Computed values

1. restructured fluorinated (-111)-oriented monoclinic HfO2 surface with F, after exchanging 2.3 × 10¹⁴ O atoms/cm² for 2 F apiece, reaction O(surface) + F2(g) → 2 F(surface) + 1/2 O2(g), 1.31 nm² cell: HSE06//r²SCAN+rVV10 (remark: not checked against measurements; a rebuilt layer, which a real surface needn't reach) average reaction energy from zero to this coverage -4.48 eV